Computed values

PdGeBi (C2/m), (100) surface, 17.5 Å film | LDA | theoretical band gap: 0.00 eV
orthorhombic Sc-Ir-Ag compound Sc6IrAg5(010) slab (Cmmm), film 21.4 angstroms in thickness | r2SCAN | theoretical band gap: 0.00 eV
rhombohedral Ca-Ru-Ga compound Ca2RuGa (R3m) | HSE06 | theoretical band gap: 0.00 eV
tetragonal strontium aluminum telluride SrAl2Te4(100) slab (I422), film 8.2 angstroms in thickness | HSE06 | theoretical band gap: 2.87 eV
VCr2Mn3 (P4/mmm), (101) surface, 8.0 Å film | HSE06 | theoretical band gap: 0.00 eV
monoclinic Pd-Au-In compound Pd4Au3In2 (C2/m) | HSEsol | theoretical band gap: 0.00 eV
CaMg5Se6 (C2/m), (010) surface, 11.7 Å film | HSE06 | theoretical band gap: 1.91 eV
Mg-Pd-Zn compound Mg4PdZn2, (0001)-oriented film, around 7 Å in thickness, indices relative to the ordered structure's axes, outermost Mg exchanged for In | r2SCAN | theoretical band gap: 0.00 eV
rhombohedral Ba-Cu-In compound BaCu2In(11-20) slab (R-3m), film 9.0 angstroms in thickness | HISS+SOC | theoretical band gap: 0.00 eV
Cs5CuBi2 (R-3m) | r2SCANh | theoretical band gap: 1.18 eV
tetragonal Fe-Co-Pt-Ni compound Fe5Co3PtNi (P4mm) | PBEsol | theoretical band gap: 0.00 eV
rhombohedral barium tin oxide BaSnO3(11-20) slab (R-3), film 11.4 angstroms in thickness | HSE06 | theoretical band gap: 4.15 eV [experimental value: bulk BaSnO3 (perovskite, Pm-3m): band gap 3.1 eV]